Calculated properties

TaSi2 (space group P6222), Co migration by the vacancy mechanism, on Ta's site, paired with a vacancy of Ta by PBEsol on r²SCAN geometries (remark: not checked against measurements; an upper bound; a lower path may be missing; activation energies built on it missed their lab check) => migration energy along [001] 5.28 eV, E_m (3D), upper bound 5.50 eV, energy of the highest solute–vacancy exchange transition state above the lowest-energy solute–vacancy pair 3.10 eV
low-density amorphous InGaZnO4 (5.53 g/cm³), O atom (bonded to 3 In at 2.03 to 2.10 Å), defect-free, quenched sample 4 by LAK on r²SCAN geometries (remark: such values missed their lab check; a learned potential made the glass) => ¹⁷O QCC (C_Q) 3.29 MHz
wz-Al0.67Sc0.33N with a cation-site B concentration of 8.33%, stress-free, one quasi-random Al28Sc16B4N48 cell, uniform polarization reversal through the layered hexagonal structure by LDA => P_sp (half the switching charge along c) 96.3 μC/cm²
Ir(CH2CHCH2)(CO)2 adsorbed on Ir(111) by rev-vdW-DF2 (remark: this method missed its lab check) => formation energy referenced to solid Ir and gas-phase CH4, H2O and H2 4.48 eV
beta-Si3N4, Li at the Si position (Li_Si), charge -3, no free-carrier scattering, 1e20 defects/cm³ by HSE06 (partly with r²SCAN force constants) + T-matrix and Boltzmann transport (remark: the same calculation in r2SCAN missed its lab check on dopants that give free carriers; the defect's scattering is probably a little low; this method makes the pure crystal's conductivity far too high) => in-plane (⊥ c) lattice thermal conductivity at 300 K 82.5 W m-1 K-1, phonon thermal conductivity parallel to the c-axis at T = 300 K 150 W m-1 K-1
amorphous ZrO2, one N2 molecule, at one cell's bottleneck, in a ring of 6 Zr and 6 O atoms, centred 1.32 Å from the nearest atom of the undisturbed glass, closest contact N to O 2.09 Å by PBE0-D3(BJ) on r²SCAN+rVV10 geometries (remark: not checked against measurements; a learned potential made the glass; bonds of the glass change; for the intact gas, which may also react with the glass; a lower path may be missing) => overall permeation barrier along the optimal minimum-energy path (MEP) through the glass, referenced to the isolated gas species 5.42 eV, bottleneck energy of the easiest diffusion path through the glass, relative to the most stable site 4.27 eV
amorphous In-Zn oxide (In:Zn = 1:5), Zn atom (with a share of the trapped electrons; neighbours O at 1.94, 1.94 and 2.03 Å; nearest metal In at 2.68 Å; 1.68 Å from the defect) at an O vacancy (charge 0; the missing O was bonded to 1 In and 4 Zn; nearest metals Zn at 1.7 Å, Zn at 1.7 Å, In at 2.3 Å, Zn at 2.3 Å and Zn at 2.4 Å) by HSE06 on r²SCAN geometries (remark: such values missed their lab check; a learned potential made the glass; it may ionize in a larger cell; the sign means little, as η is near 1) => ⁶⁷Zn quadrupolar coupling constant C_Q -17.1 MHz, EFG tensor asymmetry 0.99
clean Si0.75Ge0.25(001)-(2×1) at the in-plane lattice constant of Si (−1.0% strain), reaction BH3(g) → BH2* + H* (dissociative adsorption) at the two atoms of one dimer (bare Si and bare Si), 2.36 nm² cell by r²SCAN+rVV10 (remark: one random arrangement of the alloy) => B-Si internuclear distance across the new bond in the optimized product structure 1.94 angstrom, H-Si internuclear distance across the new bond in the optimized product structure 1.50 angstrom
a-In-Zn-O (cation ratio In:Zn = 1:2), In atom (bonded to 6 O; 3.81 Å from the defect) at an O vacancy holding one H (charge +1; as H on metal; the missing O was bonded to 4 In; nearest metals In at 1.9 Å, In at 2.2 Å, In at 2.5 Å, Zn at 2.9 Å and In at 2.9 Å) by LAK on r²SCAN geometries (remark: such values missed their lab check, which had only other elements; a learned potential made the glass) => quadrupole coupling constant C_Q of ¹¹⁵In 313 MHz
amorphous In-Ga oxide (In:Ga = 1:5), O atom (bonded to 3 Ga; 3.16 Å from the defect) at an O vacancy holding one H (charge -1; as H on metal; the missing O was bonded to 3 Ga; nearest metals Ga at 1.6 Å, In at 1.8 Å, Ga at 2.1 Å, Ga at 3.1 Å and Ga at 3.4 Å) by r²SCAN (remark: not checked against measurements; a learned potential made the glass; metals trap two of the electrons, and in HSE06 such forms are almost never as stable as charge +1; without the cell's charged background, about 0.2 eV higher per unit of positive charge; with the core hole its sign may differ) => ΔE_B(O 1s, initial state) with respect to the pristine-film O average -0.31 eV, initial-state oxygen 1s core-electron binding energy minus that of the same atom without the defect -0.45 eV
the gas-phase reaction SbCl2(SMe) → SbCl2 + SMe by PBE0-D3(BJ) (remark: not checked against measurements) => bond dissociation energy at 298 K (as an enthalpy) 244.2 kJ/mol, ΔS_rxn at 298 K and 1 bar 166 J/(mol K)
Al-terminated C15 Al2Y(100) with a flat, clean surface, primitive surface cell by PBEsol + Boltzmann transport (remark: the same calculation in r2SCAN missed its lab check on pure metals) => 1 − p, with p the Fuchs specularity parameter (0 for specular reflection) 0.386, ⟨Δρ·d⟩ per surface, average over current directions, thick film 11.74 μΩ cm nm, per-surface coefficient of the 1/thickness term in thick-film resistivity along the less resistive of two perpendicular surface axes 10.62 μΩ cm nm, product of film thickness and surface-induced resistivity increase per surface (thick film, current along the more resistive of two orthogonal in-plane directions) 12.86 μΩ cm nm, diffuse scattering fraction 1 - p before relaxation (0 for specular scattering) 0.398, Δρ·d per surface, thick-film limit, p = 0 30.40 μΩ cm nm
quartz (SiO2) (space group P3_221), Pt at the Si position (Pt_Si), charge 0, spin 1, about C2 symmetry, nucleus: O with 1 Si at 1.63 Å and 1 Pt at 1.89 Å, 1.89 Å from the atom with the most spin, mean of 2 alike by HSE06 => smallest-magnitude principal value of the ¹⁷O hyperfine tensor 7.73 MHz, intermediate-magnitude principal value of the ¹⁷O hyperfine tensor 12.0 MHz, principal component of A(¹⁷O) with the largest absolute value -46.4 MHz, core spin-polarisation contribution to A_iso(¹⁷O) 16.0 MHz
hexagonal Cu3P (space group P6_3cm), r2SCAN structure by r²SCAN => ρ₀λ product along a (constant mean free path approximation) 64.5 ×10⁻¹⁶ Ω m², product of bulk resistivity and electron mean free path for current along c, with constant mean free path 74.8 ×10⁻¹⁶ Ω m², product of bulk resistivity and electron mean free path ρ_0λ (constant λ, conductivity averaged over directions) 67.6 ×10⁻¹⁶ Ω m²
amorphous indium gallium zinc oxide with an atomic ratio of In:Ga:Zn = 1:1:4, O atom (bonded to 1 In and 3 Zn; 2.78 Å from the defect) at an O vacancy holding two H (charge 0; as two H on metals; the missing O was bonded to 4 Zn; nearest metals Zn at 1.9 Å, Zn at 2.0 Å, Zn at 2.1 Å, Zn at 2.1 Å and Zn at 3.7 Å) by HSE06 on r²SCAN geometries (remark: such values missed their lab check; a learned potential made the glass; includes a lasting rearrangement of the glass) => ¹⁷O QCC (C_Q) -2.63 MHz
a-In-Ga-O (cation ratio In:Ga = 1:2), Ga atom (bonded to 5 O; 2.08 Å from the defect) at an O vacancy holding one H (charge +1; as H on metal; the missing O was bonded to 1 In and 3 Ga; nearest metals Ga at 2.1 Å, Ga at 2.1 Å, In at 2.2 Å, Ga at 2.4 Å and Ga at 3.2 Å) by r²SCAN (remark: such values missed their lab check; a learned potential made the glass) => ⁷¹Ga quadrupole coupling constant (C_Q) 13.2 MHz, EFG tensor asymmetry 0.87